CH<sub>3</sub>CH<sub>2</sub>I* → CH<sub>2</sub>CH<sub>2</sub>I* + H* on Mo(110) by optB88-vdW//rev-vdW-DF2 (remark: the same calculation in rev-vdW-DF2 missed its lab check; the path may rise further; only an estimate, as no saddle converged; further bonds break past the saddle; the top lies below the separated reactants or products) => E<sub>TS</sub> − E<sub>IS</sub>, with the adsorbed reactant as initial state 0.08 eV, energy of the activated complex relative to the reactant in the gas phase -1.33 eV
adsorbed SiH<sub>3</sub>OC(CH<sub>3</sub>)(CHC(CH<sub>3</sub>)(O)) on CoSi<sub>2</sub>(110) with Co/Si termination by rev-vdW-DF2 (remark: a lower, chelated state may have been missed; some starts fell apart, so it may be short-lived) => length of the longest Si-H bond within the adsorbed species 1.49 Å
α-quartz SiO2 [P3221], interstitial Cu, charge +2, spin 1/2, about C1 symmetry, nucleus: Si with 4 O at 1.57 to 1.69 Å, 2.76 Å from the atom with the most spin, the lower in isotropic coupling's size of 2 such by PBEsol on HSE06 geometries (remark: the isotropic part lacks core polarization) => isotropic ²⁹Si hyperfine parameter A<sub>iso</sub> 4.90 MHz, ²⁹Si anisotropic hyperfine parameter b (with A∥ = a + 2b) -0.40 MHz
monoclinic hafnium oxide, substitutional In impurity at the Hf site adjacent to a vacant O site (InHf–VO), charge 0, spin 1/2, on the O site with 3 Hf at a mean 2.08 Å, about C1 symmetry, nucleus: O with 3 Hf at 2.10 to 2.21 Å and 1 In at 2.29 Å, 2.29 Å from the atom with the most spin by HSE06 (remark: this charge is never the stable one) => smallest-magnitude principal value of the ¹⁷O hyperfine tensor -18.9 MHz, principal component of A(¹⁷O) with the second-largest magnitude -19.0 MHz, largest-magnitude principal value of the ¹⁷O hyperfine tensor -28.7 MHz, A<sub>iso</sub>^core(¹⁷O) 2.23 MHz
reaction AlCpCl2* → AlCpCl* + Cl* on Al/Ir-terminated IrAl(110) by optB88-vdW//rev-vdW-DF2 (remark: this method puts whole depositions too far uphill) => ΔE of reaction with adsorbates at infinite separation 0.07 eV
amorphous In-Zn-O with In:Zn = 1:3, In atom (bonded to 5 O at 2.09 to 2.15 Å), defect-free quenched configuration #4 by r²SCAN with semicore states (remark: such values missed their lab check, which had only other elements; a learned potential made the glass) => ¹¹⁵In quadrupolar coupling constant C_Q 147 MHz
a-InGaZnO<sub>4</sub> at a low density of 5.53 g/cm³, In atom (with a share of the trapped electrons; neighbours O at 2.07, 2.10, 2.13 and 2.15 Å; nearest metal In at 3.05 Å; 4.56 Å from the defect) at interstitial H (charge -1; as a hydroxyl; nearest metals Ga at 2.4 Å, Ga at 2.5 Å, Zn at 2.5 Å, Zn at 2.7 Å and In at 2.9 Å) by r²SCAN ΔSCF (remark: not checked against measurements; a learned potential made the glass; metals trap two of the electrons, and in HSE06 such forms are almost never as stable as charge +1; includes a lasting rearrangement of the glass; without the cell's charged background, about 0.2 eV higher per unit of positive charge) => In 3d core-level shift (CLS) from the mean In binding energy in the pristine film -0.10 eV
gas-phase reaction W((CH3)3CN)2(N(CH3)2)2 → W((CH3)3CN)2(CH3NCH2) + HN(CH3)2 by transition-state theory on r²SCAN-D4//PBE0-D3(BJ) with Lindemann falloff (remark: the same calculation in ωB97M-V missed its lab check on main-group rates; the saddle lies below the separated products; a species has a lower, rearranged form) => log10 of the upper limit to the rate constant in s⁻¹ at 300 °C in 100 Pa of N<sub>2</sub> -5.4
the MnP-type NiSi(010) / about 10 Å of melt-quenched TiN / MnP-type NiSi(010) junction, the lowest in energy of 3 small samples, listed from the bottom up, close-packed rows parallel by RPBE (remark: the same calculation in r2SCAN missed its lab check; a learned potential made the glass) => W<sub>sep</sub> (rigid) at the weakest rigid cut 2.48 J m⁻², relaxed W<sub>sep</sub>, weakest rigid-cut plane 1.78 J m⁻², rigid work of separation (between the lower NiSi and the TiN) 2.93 J/m², rigid work of separation (between the TiN and the upper NiSi) 2.48 J/m²
bare Si(100), with buckled dimers (p(2×2)), surface Si atom (bonded to 3 Si, and to Cl of the adsorbate; 0.3 Å below the adsorbate-free surface's top heavy atom; one of 2 alike) beside intact adsorbed SOCl2, coverage 0.85 per nm² by r²SCAN ΔSCF on r²SCAN+rVV10 geometries (remark: its lab check passed, but had no case like this; at best metastable, as a reacted form is lower; a bond of the surface opens) => E<sub>B</sub>(Si 2p3/2) (adsorbate-free surface E<sub>vac</sub> = 0, calibrated to one experimental line) 105.14 eV, Si 2p3/2 binding energy shift relative to the substrate peak 0.89 eV, Si 2p3/2 CLS in the initial-state approximation, relative to the substrate peak 0.80 eV, final-state (screening) contribution to the Si 2p3/2 binding energy shift from the substrate line 0.09 eV
Ce:Hf<sub>0.5</sub>Zr<sub>0.5</sub>O<sub>2</sub> in the antipolar Pbca phase, 6.25 cation% Ce, in-plane lattice fixed to the polar phase's (111) plane at +2% biaxial strain, most stable orientation of this phase, one Hf<sub>15</sub>Zr<sub>15</sub>Ce<sub>2</sub>O<sub>64</sub> special quasirandom structure by HSE06 on r²SCAN+rVV10 geometries (remark: not checked against measurements) => theoretical E<sub>gap</sub> (counting any defect levels) 3.91 eV
2H-WS2 [P63/mmc], C on S's site next to interstitial H, 2H polytype, at the measured lattice, charge -1, atom: C with 1 H at 1.09 Å and 3 W at 2.11 Å, part of the defect by PBEsol ΔSCF on r²SCAN geometries (remark: such values missed their lab check) => ΔE<sub>B</sub>(C 1s) relative to C_S (q = -2) 1.05 eV
bare Ru(0001) surface relative to amorphous HfO<sub>2</sub> with 6.7 OH nm⁻², initial uptake of tricarbonyl(trimethylenemethane)ruthenium after the inhibitor acetylacetone (enol) (100 Pa; a full layer wherever it stays), precursor partial pressure 10 Pa by transition-state theory on optB88-vdW//r²SCAN+rVV10 (no better than guessing on published processes) (remark: r2SCAN+rVV10 missed its lab check on sticking probabilities; first steps on ideal surfaces, not a film's selectivity; one patch of a glass that a learned potential made; this approach missed its lab check on selectivity; uptake on Ru(0001) is rough) => base-10 logarithm of the uptake rate on Ru(0001) relative to HfO<sub>2</sub> at 150 °C 13.8, base-10 logarithm of the uptake rate on Ru(0001) relative to HfO<sub>2</sub> at 250 °C 11.1, base-10 logarithm of the uptake rate on Ru(0001) relative to HfO<sub>2</sub> at 350 °C 9.2
β-silicon nitride, C in an interstitial position (C<sub>i</sub>), charge 0, spin 1, about Cs symmetry, nucleus: Si with 3 N at 1.71 to 1.74 Å and 1 C at 1.86 Å, 2.35 Å from the atom with the most spin by PBEsol on HSE06 geometries => N↑ − N↓ in the atom's Voronoi cell 0.060 electrons
ZrAl3-type TlPd<sub>3</sub> [I4/mmm], structure optimized with r2SCAN by r2SCAN => G/A (ballistic) across (001) 0.178 ×10¹⁵ S/m², G/A (ballistic) across (100) 0.199 ×10¹⁵ S/m², G/A (ballistic) across (110) 0.192 ×10¹⁵ S/m², G/A (ballistic) across (101) 0.196 ×10¹⁵ S/m², G/A (ballistic) across (111) 0.193 ×10¹⁵ S/m²
the gas-phase reaction SnMe3(NHiPr) → SnMe3 + NHiPr by ωB97M(2)//PBE0-D3(BJ) (remark: not checked against measurements) => BDE_298 305.4 kJ/mol
dissociation of adsorbed CoH into adsorbed Co and adsorbed H on Co/Si-terminated CoSi(100) by harmonic transition-state theory on optB88-vdW//rev-vdW-DF2 (remark: the same calculation in rev-vdW-DF2 missed its lab check on barriers) => log10(k<sub>f</sub>/s⁻¹) at 200 °C 8.7, log10(k<sub>f</sub>/s⁻¹) at 300 °C 9.5, log10(k<sub>f</sub>/s⁻¹) at 400 °C 10.1
SiOCN glass (H atomic fraction 11%, model stoichiometry Si<sub>40</sub>O<sub>40</sub>N<sub>18</sub>C<sub>10</sub>H<sub>14</sub>), reaction Si-N + HF → Si-F + H-N of one molecule with one Si-N bond, for cleavage of one 1.73 Å bond selected for low transition-state energy, the Si under attack bound to 2 O, 1 N and 1 C, the leaving N to 3 Si at 107° and 135° from the bond by PBE0-D3(BJ) on r²SCAN+rVV10 geometries (remark: the glass is a bond-switching model) => theoretical HOMO–LUMO gap at Γ of the initial molecule-free cell 6.67 eV, theoretical Γ–Γ gap of the periodic cell at the reactant-complex geometry 6.70 eV
hexagonal carbon [P6<sub>3</sub>/mmc], graphite-type structure, uniaxial tension along [2-1-10], all other stress components relaxed by r²SCAN+rVV10 => volume change at 15% tensile strain 12.7 %, volume change at 17.5% tensile strain 14.6 %, volume change at 18.8% tensile strain 15.4 %, volume change at 19.4% tensile strain 15.6 %, volume change at 20% tensile strain 16.6 %, volume change at 22.5% tensile strain 18.6 %
amorphous Ga-Zn-O with Ga:Zn = 1:2, Ga atom (bonded to 4 O; 2.63 Å from the defect) at interstitial H (charge -1; as H on metal; nearest metals Zn at 1.7 Å, Zn at 1.7 Å, Zn at 2.6 Å, Ga at 2.6 Å and Zn at 3.4 Å) by r2SCAN (remark: not checked against measurements; a learned potential made the glass; usually not the lowest form at this charge; without the cell's charged background, about 0.2 eV higher per unit of positive charge; with the core hole its sign may differ) => ΔE<sub>B</sub>(Ga 1s, initial state) with respect to the pristine-film Ga average 0.07 eV, initial-state contribution to the Ga 1s binding energy shift, referenced to the same atom with no defect present -0.02 eV
rutile TiO2 with 1 Al for Ti and 1 F for O in 8 formula units, lowest arrangement found, (101) film clamped to the lattice of RuO2, space group P1, the ideal rutile cell's axes by PBEsol on r²SCAN+rVV10 geometries (remark: not checked against measurements; for one orientation of the dopants) => average Born effective charge of O along the a axis -2.92 e, mean O BEC along b -2.81 e, mean Z*<sub>cc</sub>(O) -3.36 e, average Born effective charge of F along the a axis -1.61 e, mean F BEC along b -1.56 e, mean Z*<sub>cc</sub>(F) -1.68 e
pristine Pt(111), one impact of a neutral 6.8 eV Xe atom, polar angle of incidence 30°, impact parameters of 0.85 Å and 1.93 Å with respect to two first-layer Pt atoms, surface temperature 0 K by r²SCAN molecular dynamics (remark: one trajectory, not a mean) => maximum depth d<sub>max</sub> of Xe below the topmost host atom (negative above it) -1.63 Å, nearest approach of the impinging particle to any platinum atom 2.17 Å, largest recoil energy imparted to any one platinum atom of the target 1.84 eV
Si:HfO<sub>2</sub>, tetragonal P42/nmc, 6.25% cation-site substitution, dopants ordered into adjacent cation planes in turn perpendicular to the polar-phase b axis, Hf<sub>30</sub>Si<sub>2</sub>O<sub>64</sub> supercell, cell shape and volume relaxed to zero stress by LDA (remark: not checked against measurements) => mean optical dielectric constant 5.12
thermal Ir ALD (Ir(C<sub>2</sub>H<sub>4</sub>)<sub>2</sub>(acac) + H<sub>2</sub>O) on Ir(111), doses: 10 Pa for 2 s then 100 Pa for 10 s, with 5 s purges, acac: acetylacetonate by a mean-field microkinetic model on r²SCAN+rVV10//rev-vdW-DF2 (worse than guessing on published processes) (remark: this model missed its lab check; the model has no sink for the precursor's carbon, so any that stays limits growth; self-limited growth, with solid C favoured) => net Ir GPC at 200 °C 1.2 atoms/nm²
gas-phase dissociation BEtCl⁺ → BEt⁺ (rearranged) + Cl by ωB97M-V//ωB97X-D3(BJ) (remark: not checked against measurements) => 0 K dissociation energy 6.12 eV
amorphous In-Ga-Zn oxide (In:Ga:Zn = 4:2:3), In atom (bonded to 6 O; 2.60 Å from the defect) at interstitial H (charge -1; as a hydroxyl; nearest metals In at 2.6 Å, In at 2.8 Å, Zn at 2.8 Å, In at 2.9 Å and Zn at 3.0 Å) by r2SCAN (remark: not checked against measurements; a learned potential made the glass; it may ionize in a larger cell; metals trap two of the electrons, and in HSE06 such forms are almost never as stable as charge +1; without the cell's charged background, about 0.2 eV higher per unit of positive charge; with the core hole its sign may differ) => ΔE<sub>B</sub>(In 1s, initial state) with respect to the pristine-film In average -0.68 eV, initial-state contribution to the In 1s binding energy shift, referenced to the same atom with no defect present -0.13 eV
cubic tantalum carbide [Fm-3m], vacancies created by randomly removing Ta atoms, 2.9 defects per 100 lattice sites, i.e. 6% of the Ta sublattice by r²SCAN on PBEsol geometries => rough proportion of the projected density of states (PDOS) at the Fermi energy due to tantalum 81 %, rough proportion of the projected density of states (PDOS) at the Fermi energy due to carbon 19 %
trigonal tellurium, Ta in an interstitial position (Ta<sub>i</sub>) by DD-RSH-CAM (remark: a lower state may be missing; a charge may not be stable; this method missed its lab check) => most positive stable charge state 3 e, minimum stable charge state -1 e
gaseous PtO3, name: platinum trioxide by ωB97M-V//ωB97X-D3(BJ) (remark: not checked against measurements) => vertical electron affinity (VEA) 3.10 eV, electron affinity E(optimized neutral) − E(optimized anion) 3.26 eV, anion vertical electron detachment energy (VEDE) 3.46 eV
an extra Ru atom in hydrogenated amorphous silicon carbonitride (SiCN:H) with 21% H, mean over cells' lowest sites by DD-PBE0 on r²SCAN geometries (remark: not checked against measurements; the glass is a bond-switching model; the guest binds to a flaw of the glass in some cells; an electronic state is unsure; charge or spin leaves the guest in some cells; inside a band) => (4+/3+) transition level above the valence band -0.62 eV
alpha-germanium, substitutional Ti (TiGe), electrically neutral, 1x10^20 defects/cc by HSE06 (partly with r²SCAN force constants) + T-matrix and Boltzmann transport (remark: the same calculation in r2SCAN missed its lab check; from a small supercell, whose images affect the defect strongly) => phononic thermal conductivity k<sub>ph</sub> at 200 K 50.2 W/mK, phononic thermal conductivity k<sub>ph</sub> at 400 K 29.2 W/mK, phononic thermal conductivity k<sub>ph</sub> at 600 K 20.8 W/mK
interstitial H near the interface of amorphous Al2O3 on amorphous SiO2, 1.5 Å into the amorphous SiO2 from interface 2, bonded to 1 O at charge +1, bonded to 1 Al at charge -1 by r2SCAN (remark: one site in one model; the same calculation in HSE06 missed its lab check) => (+1/-1) charge transition level above the a-Al<sub>2</sub>O<sub>3</sub> VBM 3.05 eV